Computed values

The (001) surface of NbRh8 [I4/mmm] (5.7 Å film) was studied in HSE06 (remark: doubtful: it includes the strain energy of another functional's geometry), where its surface energy γ equals 2.8 J/m2.
Within PET-OMat-S (machine-learned potential), the (10-10) face of indium aluminum arsenide (In5AlAs6) [P31m, No. 157] (12.7 Å thick) is found to have a surface energy γ of 0.4 J/m2.
The (10-10) face of yttrium tin carbide (Y2SnC) [P63/mmc, No. 194] (12.4 Å thick) was studied in PET-OMAD-S (machine-learned potential), where its surface energy γ equals 1.2 J/m2.
a (100)-oriented Ga5PAs4 surface [I-4m2, No. 119] (7.9 Å thick) was studied in SevenNet-l3i5 (machine-learned potential), where its surface energy γ equals 0.6 J/m2.
Within r²SCAN, the (100) face of cesium sodium antimonide (CsNaSb) [I4/mmm, No. 139] (5.5 Å thick) is found to have a surface energy γ of 0.3 J/m2.
a (001)-oriented intermetallic FeCo2 surface [C2/m, No. 12] (7.9 Å thick) was studied in PET-OMat-S (machine-learned potential), where its surface energy γ equals 2.7 J/m2.
a (100)-oriented intermetallic Mo3IrPt2 surface [P2/m, No. 10] (14.6 Å thick) was studied in LDA (remark: doubtful: it includes the strain energy of another functional's geometry), where its surface energy γ equals 3.0 J/m2.
a (100)-oriented intermetallic ZrPd2Zn2 surface [P4/mbm, No. 127] (11.0 Å thick) was studied in BEEF-vdW (remark: doubtful: it includes the strain energy of another functional's geometry), where its surface energy γ equals 1.5 J/m2.
The (11-20) face of lithium barium indium chloride (LiBaInCl6) [P312, No. 149] (13.1 Å thick) was studied in PBEsol, where its surface energy γ equals 0.2 J/m2.
Within SG4, the (11-20) face of vanadium zinc nitride (V2ZnN) [R-3m, No. 166] (7.1 Å thick) (remark: doubtful: it includes the strain energy of another functional's geometry) is found to have a surface energy γ of 2.6 J/m2.
Within PET-OMAD-S (machine-learned potential), the (110) surface of Ag2CdSiS2Se2 [Fmm2] (14.1 Å film) is found to have a surface energy γ of 0.6 J/m2.
Within PBEsol, the (110) surface of ZnHfN2 [I-42d] (8.3 Å film) is found to have a surface energy γ of 1.8 J/m2.
Within PBEsol, a (100)-oriented intermetallic CaMgGa3 surface [I-4m2, No. 119] (8.5 Å thick) is found to have a surface energy γ of 0.9 J/m2.
The (100) face of cesium nickel bromide (Cs2NiBr5) [I4mm, No. 107] (18.8 Å thick) was studied in vdW-DF-C09 (remark: doubtful: it includes the strain energy of another functional's geometry), where its surface energy γ equals 0.3 J/m2.
Within EAM (force field), the (100) surface of TiCoAl [I4mm] (4.2 Å film) is found to have a surface energy γ of 1.6 J/m2.
Within HSE12s, a (100)-oriented intermetallic V2In surface [I4/mmm, No. 139] (6.3 Å thick) (remark: doubtful: it includes the strain energy of another functional's geometry) is found to have a surface energy γ of 2.1 J/m2.
The (100) surface of Mg2Sn2GeO8 [C2/m] (15.0 Å film) was studied in rev-vdW-DF2 (remark: doubtful: it includes the strain energy of another functional's geometry), where its surface energy γ equals 1.0 J/m2.
The (110) surface of Zr2TiNb2N5 [I4mm] (8.8 Å film) was studied in SevenNet-0 (machine-learned potential), where its surface energy γ equals 0.9 J/m2.
The (110) surface of WCo2Al [P4/mmm] (5.7 Å film) was studied in EAM (force field), where its surface energy γ equals 1.9 J/m2.
Within HSE06, the (11-20) surface of K3Na3Bi2 [P3m1] (11.3 Å film) is found to have a surface energy γ of 0.3 J/m2.
a (101)-oriented intermetallic Nb2Pt surface [I4/mcm, No. 140] (6.0 Å thick) was studied in r²SCAN, where its surface energy γ equals 2.4 J/m2.
The (10-10) face of kotulskite (PdTe) (3.6 Å thick) was studied in HSE06 (remark: doubtful: it includes the strain energy of another functional's geometry), where its surface energy γ equals 0.3 J/m2.
a (010)-oriented AlZn2PdPt2Ti3 surface [Amm2, No. 38] (12.8 Å thick) was studied in r²SCAN, where its surface energy γ equals 2.3 J/m2.
Within r²SCAN, the (100) surface of VRh [Cmmm] (17.3 Å film) is found to have a surface energy γ of 3.1 J/m2.